Task: estimate the DFT-PBEsol result for ordered LiTa₀.₅Nb₀.₅O₃ in R3.
Answer: theoretical smallest direct gap 3.580 eV

Task: estimate the DFT-r2SCAN result for Sc3Co4Hg in R-3m.
Answer: density of states within about 0.2 eV of the Fermi level 0.529 states/eV per atom

Task: estimate the TASK result for WTaS₄ (tungsten tantalum sulfide) in P-6m2.
Answer: density of states within about 0.2 eV of the Fermi level 0.368 states/eV per atom

Q: What does AM05 give for the Zr-Ta-Fe compound ZrTa₂Fe₃ in P4/mmm (ε_biax = -1.2% in the (001) plane)?
A: The density of states within about 0.2 eV of the Fermi level is 0.853 states/eV per atom, the spin polarisation near the Fermi level is 37.74 %, the largest spin moment on one atom is 0.692 μB, the energy relative to the unstrained cell is 3.936 meV/atom and the mean in-plane stress, positive in tension is -3.357 GPa.